Computed values

Formula  Space group  Case  Functional  Remark  Energy of formation [eV]
Nb2Mn3Pt  #166  neutral manganese on the niobium site, 24 atoms per supercell, pure elements as reference  PET-OMat-S (machine-learned potential)  -  1.1
Ba2Zn3In2  C2/m  neutral Zn vacancy (6-fold site), 28-atom cell, from the pure elements  DFT-LDA  doubtful: it includes the strain energy of another functional's geometry  0.7
GaAl4B3P8  Cm  neutral Ga interstitial, 32-atom cell, from the pure elements  HSE06 hybrid DFT  doubtful: it includes the strain energy of another functional's geometry  3.3
RbGeO6I  #149  neutral interstitial helium atom, 27 atoms per supercell, pure elements as reference  r²SCAN+SOC  -  0.1
Hg3Zn3Se2Te4  Cm  neutral Hg vacancy (site 2 of 3), 36-atom cell, from the pure elements  r²SCAN+rVV10  -  1.0
CoAl6Ge2  #157  neutral germanium monovacancy, 27 atoms per supercell, pure elements as reference  DFT-LDA  doubtful: it includes the strain energy of another functional's geometry  1.5
CaPt4Ge2  #136  neutral platinum on the germanium site, 28 atoms per supercell, pure elements as reference  GGA-PBEsol  -  1.4
Pb3Sn2HgTe6  #6  neutral interstitial hydrogen atom, 24 atoms per supercell, pure elements as reference  r2SCAN meta-GGA  doubtful: it includes the strain energy of another functional's geometry  1.4
ordered In0.5Ga0.5P0.25As0.75  #42  neutral arsenic on the phosphorus site, 32 atoms per supercell, pure elements as reference  PET-OMAD-S (machine-learned potential)  -  0.1
ordered Sn0.4Ge0.6  #12  neutral germanium monovacancy (site 1 of 3), Ge-rich environment, 30 atoms per supercell  r2SCAN meta-GGA  -  1.7
TiWCo3Al3  #115  neutral tungsten on the cobalt site (next to 4 Al, 4 Co and 4 W), 32 atoms per supercell, pure elements as reference  GGA-PBEsol  doubtful  0.4
NbVMo2  Fm-3m  neutral V-on-Nb antisite, 32-atom cell, from the pure elements  r2SCAN meta-GGA  -  0.0
InGa6Sb7  #1  neutral antimony monovacancy (site 3 of 7), 28 atoms per supercell, pure elements as reference  HSE06 hybrid DFT  doubtful: it includes the strain energy of another functional's geometry  3.2
Cs2TcF6  P-3m1  neutral F interstitial, 27-atom cell, from the pure elements  r2SCAN meta-GGA  -  -2.2
MgV2Pd9  P4/mmm  neutral Pd-on-V antisite, 48-atom cell, from the pure elements  r2SCAN meta-GGA  doubtful  0.9
Pt4S2Se3Te3  P1  neutral S interstitial, 24-atom cell, from the pure elements  PET-OMat-S (machine-learned potential)  doubtful: it includes the strain energy of another functional's geometry  1.7